{"formula": "15R-SiC", "case": "+1% uniaxial strain along [0001], other dimensions held", "xc": "GFN1-xTB (tight binding)", "hole mass (harmonic mean over directions) [m_e]": 0.994, "energy relative to the unstrained cell [meV/atom]": 1.583, "uniaxial stress, positive in tension [GPa]": 4.435, "measured": "unstrained SiC (α, hexagonal, P63mc): hole mass = 1 m_e"}
{"formula": "ordered W₀.₇₅Mo₀.₂₅S₂", "sg": "No. 187", "case": "+0.75% biaxial strain in the (0001) plane", "xc": "PBE+D3(BJ)", "hole mass (harmonic mean over directions) [m_e]": 0.643, "energy relative to the unstrained cell [meV/atom]": 1.660, "mean in-plane stress, positive in tension [GPa]": 2.178}
{"formula": "I1 Mg1 Sc1 Se2", "sg": "No. 10", "xc": "PBEsol", "remark": "doubtful", "hole mass (harmonic mean over directions) [m_e]": 0.586}
{"formula": "Hf2ZrTiO8", "sg": "Pmm2", "case": "at 4.5 GPa", "xc": "PBEsol", "hole mass (harmonic mean over directions) [m_e]": 1.592}
{"formula": "Sn3S4Se2", "sg": "Cm", "case": "-0.75% biaxial strain in the (001) plane", "xc": "PBE+D3(BJ)", "hole mass (harmonic mean over directions) [m_e]": 0.890, "energy relative to the unstrained cell [meV/atom]": 1.166, "mean in-plane stress, positive in tension [GPa]": -1.045}
{"formula": "KI", "sg": "Fm-3m", "xc": "PBE", "hole mass (harmonic mean over directions) [m_e]": 1.071}
{"formula": "ordered Sc₀.₅In₀.₅N", "sg": "No. 123", "xc": "PBE", "remark": "doubtful", "hole mass (harmonic mean over directions) [m_e]": 0.545}
{"formula": "ordered Sc₀.₅In₀.₂₅Al₀.₂₅N", "sg": "No. 65", "xc": "PBE", "hole mass (harmonic mean over directions) [m_e]": 0.292, "shear modulus (Hill average) [GPa]": 133.2, "Young's modulus (Hill average) [GPa]": 325.1}
{"formula": "Al3 O6 Sc1", "sg": "No. 8", "case": "on the lattice of ScGa3O6", "xc": "r2SCAN", "hole mass (harmonic mean over directions) [m_e]": 1.392}
{"formula": "ordered AlSb₀.₂₅As₀.₇₅", "sg": "No. 215", "xc": "PBEsol+D3(BJ)", "hole mass (harmonic mean over directions) [m_e]": 0.208}
{"formula": "MgAl2HfO6", "sg": "R32", "xc": "PBEsol", "hole mass (harmonic mean over directions) [m_e]": 0.793}
{"formula": "Na3SbO4", "sg": "P-43n", "case": "-2% biaxial strain in the (111) plane", "xc": "r2SCAN", "hole mass (harmonic mean over directions) [m_e]": 2.920}